Computed values

r²SCAN+rVV10 run on slab of Ge(110) whose top-layer atoms are each capped with one H, etch step Cl2(g) → Cl (on a further Ge) + Cl (on the site's own Ge), with the surface's Ge-Ge and Ge-Ge parted, and Ge-H formed (the first reaction of Cl2 near the Ge-Ge chain bond of (*Ge)(*GeH)2GeH), simulation cell of 1.36 nm² (remark: this method missed its lab check on barriers; a lower path may exist; another bond may react more easily) finished: activation barrier (from the adsorbed state) = 0.75 eV, transition-state energy (relative to the separated reactants) = 0.52 eV, reverse barrier = 1.75 eV
r²SCAN ΔSCF run on amorphous oxide of Ga and Zn in the atomic ratio 1:1, Ga atom (with a share of the trapped electrons; neighbours O at 1.87, 1.89 and 1.90 Å; nearest metal Ga at 2.54 Å; 1.51 Å from the defect) at an O vacancy (charge 0; the missing O was bonded to 3 Ga; nearest metals Ga at 1.5 Å, Ga at 1.9 Å, Ga at 2.1 Å, Zn at 3.2 Å and Zn at 3.6 Å) (remark: not checked against measurements; a learned potential made the glass; includes a lasting rearrangement of the glass) finished: core-level Ga 2p binding-energy shift (relative to its element's mean in the defect-free film) = -0.58 eV
DFT-LDA run on polar orthorhombic (Pca21) ZrO2 with Sr on 6.25% of the cation sites and compensating vacancies on 3.12% of the O sites, (111) film at 0% biaxial strain, one quasi-random Zr30Sr2O62 cell, lowest unconstrained path found for polarization reversal in 32 formula units (remark: not checked against measurements) finished: switching barrier = 24.5 meV per formula unit
r²SCAN run on amorphous indium gallium zinc oxide with an atomic ratio of In:Ga:Zn = 3:1:1, H on metal at interstitial H (charge -1) (remark: such values missed their lab check, which had only other elements; a learned potential made the glass; some sites aren't minima in HSE06; some sites include a lasting rearrangement of the glass; most sites probably have a lower form) finished: size of the quadrupole coupling C_Q of ²H (mean over the 8 sites where it's bonded to 1 In and 1 Zn) = 0.058 MHz
r²SCAN run on HfSiO4 in I41/amd, N on O's site next to a vacancy of O, charge +3 finished: Bader charge of O (one atom 1.8 Å from the defect's centre) = -1.09 e, Bader charge of Hf (one atom 2.0 Å from the defect's centre) = 2.64 e, Bader charge of Hf (one atom 2.1 Å from the defect's centre) = 2.71 e, Bader charge of O (one atom 2.6 Å from the defect's centre) = -1.47 e, Bader charge of O (one atom 2.7 Å from the defect's centre) = -1.48 e, Bader charge of O (one atom 2.8 Å from the defect's centre) = -1.46 e
RPBE//rev-vdW-DF2 run on atomic I adsorbed on Si-terminated PtSi(011) (axes b < a < c) precovered with 4.4 PF3 per nm², 1.58 nm² cell (remark: the same calculation in rev-vdW-DF2 missed its lab check on clean surfaces; the layer rearranges into a lower form than its reference; an adsorbed state may be short-lived; the search may have missed a lower arrangement of the layer) finished: adsorption energy (negative if bound) = -1.38 eV, change in adsorption energy from the clean surface (positive if weaker) = 0.94 eV
r²SCAN run on Ho-substituted polar orthorhombic HfO2 with Ho on 12.5% of cation sites and 3.12% of the O sites vacant to compensate it, at zero stress, one Hf28Ho4O62 SQS realization, spatially uniform switching, roles of polar and spacer layers exchanged (remark: not checked against measurements) finished: switching barrier = 49.7 meV per formula unit, energy of the reversed state relative to the start, with the dopants left in place = 39.7 meV per formula unit, spontaneous polarization (half the charge switched along c) = 41.7 μC/cm²
LAK on r²SCAN geometries run on amorphous indium gallium zinc oxide with an atomic ratio of In:Ga:Zn = 5:1:6, O atom (bonded to 1 In, 1 Ga and 1 Zn; 2.84 Å from the defect) at an O vacancy with one H 2.7 Å away (charge -1; as H on metal; the missing O was bonded to 1 In, 1 Ga and 1 Zn; the metals nearest to the vacant site are Ga at 1.6 Å, Zn at 1.7 Å, In at 2.3 Å, Zn at 3.2 Å and Zn at 3.7 Å) (remark: such values missed their lab check; a learned potential made the glass; it may ionize in a larger cell; metals trap two of the electrons, and in HSE06 such forms are almost never as stable as charge +1) finished: quadrupole coupling C_Q of ¹⁷O = -3.53 MHz
HSE06 on r²SCAN geometries run on amorphous oxide of In and Zn in the atomic ratio 1:3, Zn atom (bonded to 4 O; 3.77 Å from the defect) at an O vacancy (charge +2; the missing O was bonded to 1 In and 3 Zn; nearest metals Zn at 2.1 Å, Zn at 2.1 Å, In at 2.5 Å, Zn at 2.8 Å and In at 3.3 Å) (remark: such values missed their lab check; a learned potential made the glass) finished: quadrupole coupling C_Q of ⁶⁷Zn = -26.5 MHz
HSE run on rhombohedral perovskite LaAlO3, Fe_Al center, most favourable atomic arrangement for each defect charge (remark: rough, as the host's stress is far from linear; not checked against measurements) finished: pressure coefficient of the transition level's height above the valence band (0/-1) = 27 meV/GPa, pressure coefficient of the transition level's depth below the conduction band (0/-1) = -36 meV/GPa
PBEsol ΔSCF on r²SCAN+rVV10 geometries run on clean GaAs(110), C atom (bonded to 2 H, C and Ga; C-C 1.53 Å, C-Ga 2.06 Å) of intact adsorbed GaEt3, surface coverage 0.74 nm⁻² (remark: not checked against measurements; at best metastable, as a reacted form is lower) finished: core-level C 1s binding-energy shift (relative to C bonded to 2 H, C and Ga in gaseous GaEt3) = -1.15 eV
r²SCAN+rVV10 on rev-vdW-DF2 geometries run on bare Ir(111), ordered monolayer of the carboxylic acid C13H26O2 (R-COOH → RCOO* + ½ H2, R = dodecyl), 4.49 molecules per nm², 2 per cell (remark: not checked against measurements; a thicker slab probably binds a little more strongly) finished: reaction energy per molecule (from the uncoated surface and the gas, negative if favourable) = -1.96 eV
HISS run on 4H-SiC in No. 186, nearest-neighbor Sc_Si–Sc_Si pair, both on k sites of Si, spin moment 0 μB in charge state 0 and 1 μB in charge state -1, metastable in charge state -1 (remark: the spin is unsure; may be a broken-symmetry spin state; such values missed their lab check) finished: vertical emission energy if radiative (electron capture at charge 0) = 2.39 eV, vertical photoionization energy (electron release from charge -1) = 3.39 eV, vertical emission energy if radiative (hole capture at charge -1) = 0.29 eV, vertical photoionization energy (hole release from charge 0) = 1.29 eV
RPBE on rescaled r²SCAN geometries run on ScAl in No. 221, freestanding 0.49-nm-thick (111)-oriented thin film, 5-atomic-layer slab with two Al-terminated surfaces (remark: partly reconstructed from the ideal cut; functionals differ widely on its moments) finished: largest atomic magnetic moment = 0.00 μB
GGA-PBEsol run on Sn3 on θ-TaN(0001) terminated by a full NH layer in place of the next N, lowest-energy 3D or upright configuration (remark: an idealized termination) finished: shortest Sn-Sn distance within the cluster = 2.72 Å, shortest distance to a surface N atom = 2.20 Å, net Bader charge on the cluster = 0.95 e, net Hirshfeld spin moment on the cluster = 0.0 μB, adhesion energy against the free cluster frozen in this shape (positive if bound) = 0.98 eV
RPBE run on Mo diffusion along the coincidence interface of Ru(0001) with β-Si3N4(0001), periodic interface cell with 25:3 surface cells, 30° between the lattices, Si3N4 strain 2.6% × 2.6% (remark: the same calculation in r2SCAN missed its lab check; an idealized interface) finished: energy of the substitutional Mo above the most stable state of Mo there = 0.00 eV, energy of the pair of substitutional Mo and a vacancy on Ru sites above the most stable state of Mo there = 1.08 eV, energy of the Mo interstitial or interstitialcy above the most stable state of Mo there = 1.69 eV
PBEsol ΔSCF on HSE06 geometries run on SiO2 on the polar faces of 4H-SiC, added N atom (bonded to 3 Si at 1.78 to 1.97 Å; 0.3 Å into the amorphous SiO2 from the interface at the Si face (0001) of 4H-SiC) at a C dangling bond (backed by three Si, a C adatom over a second-layer C) with N in place of the C (charge -1; spin moment 1 μB; 0.3 Å into the amorphous SiO2 from the interface at the Si face (0001) of 4H-SiC) in a stack (remark: atoms' shifts narrowly missed their lab check; one small model of the interface; the mean of any spin-split line; its carriers may lie in a trap of the stack's own; atoms move off their sites) finished: core-level N 1s binding energy (from the valence band maximum of 4H-SiC, calibrated to one measured line) = 394.70 eV
r²SCAN ΔSCF on r²SCAN+rVV10 geometries run on clean Cu2O(111), surface Cu atom (bonded to O, and to O of the adsorbate; 0.6 Å below the adsorbate-free surface's top heavy atom) beside intact adsorbed acetylacetone (enol), surface coverage 0.81 nm⁻² (remark: its lab check passed, but had no case like this; another termination may be more stable; the surface is metastable, as it has a lower form; includes a rearrangement of the slab; its calibration, in a metal, may not carry over; less sure for a transition metal in a compound) finished: core-level Cu 2p3/2 binding energy (from the vacuum level of the adsorbate-free surface, calibrated to one measured line) = 937.68 eV
r²SCAN run on alpha-quartz SiO2 in P3221, interstitial B, net spin 1 μB at charge +2 and 0 μB at charge +1, in a metastable form at charge +1 (remark: one charge is never the lowest (negative U); one vibration describes it poorly; such barriers missed their lab check, and real ones can be far lower) finished: classical capture barrier from the configuration-coordinate curves (electron capture at charge +2) = 1.08 eV, Marcus capture barrier (electron capture at charge +2) = 0.12 eV, classical capture barrier from the configuration-coordinate curves (hole capture at charge +1) = 0.01 eV, Marcus capture barrier (hole capture at charge +1) = 0.00 eV
HSE run on rutile GeO2 in P42/mnm, Fe on Ge's site, in its lowest form at each charge (remark: the supercell may bias an open shell's anisotropy; not checked against measurements) finished: change in formation energy at a hydrostatic volume change of -1.5% (charge +1, Fermi level at the valence band top) = -13 meV, change in formation energy at a hydrostatic volume change of +1.5% (charge +1, Fermi level at the valence band top) = 8 meV, change in formation energy at -2% biaxial strain in the (001) plane (charge +1, Fermi level at the valence band top) = -25 meV, change in formation energy at +2% biaxial strain in the (001) plane (charge +1, Fermi level at the valence band top) = -31 meV, change in formation energy at -1% strain under uniaxial stress along [100] (charge +1, Fermi level at the valence band top) = -8 meV, change in formation energy at +1% strain under uniaxial stress along [100] (charge +1, Fermi level at the valence band top) = -8 meV
r²SCAN+rVV10//rev-vdW-DF2 run on *CH3CH2I → *CH3CHI + *H on Ru(0001) predosed with chlorine to 5.9 atoms nm⁻², in-plane cell area 1.02 nm² (remark: the same calculation in rev-vdW-DF2 missed its lab check on clean surfaces' barriers; the barrier may be too high, as the path starts above the reactants' lowest state) finished: activation barrier from the adsorbed reactant = 0.95 eV, reverse activation barrier from the separately adsorbed products = 0.68 eV
r²SCAN+rVV10 run on amorphous Nb2O5, one N2 molecule, at one cell's bottleneck, in a ring of 7 Nb and 7 O atoms, centred 2 Å from the nearest atom of the undisturbed glass, closest contact N to O 2.38 Å (remark: not checked against measurements; a learned potential made the glass; bonds of the glass change; a lower path may be missing) finished: barrier to permeation (highest point of the easiest path through the glass, relative to the free gas) = 2.14 eV, zero-point correction to the barrier to permeation = 0.06 eV
r²SCAN run on PtAl2 in No. 225, C_i center, another low-lying site, C displaces Pt and occupies its site, adjacent to 6 Al (host Pt off the lattice sites), 0.60 Å from the nearest ideal Pt site finished: shortest C-Al distance = 2.11 Å
CCSD(T)//ωB97X-D3(BJ) run on the gas-phase protolysis MoO2Cl2 + CH3C(O)OH → MoO2(CH3C(O)O)Cl + HCl (remark: the same calculation in ωB97M-V missed its lab check on transition metals' reaction enthalpies) finished: reaction enthalpy at 298 K = 0.1 kJ/mol